## amorphous InGaZnO4 of low density (5.53 g/cm³), O atom (bonded to 1 In and 2 Ga; 2.83 Å from the defect) at an O vacancy (charge +2; the missing O was bonded to 2 In and 1 Ga; nearest metals In at 2.1 Å, In at 2.5 Å, Ga at 2.6 Å, Ga at 3.2 Å and Zn at 3.6 Å)
r²SCAN results
remark: such values missed their lab check; a learned potential made the glass; includes a lasting rearrangement of the glass
nuclear quadrupole coupling constant C_Q of ¹⁷O: 5.45 MHz
EFG tensor asymmetry: 0.50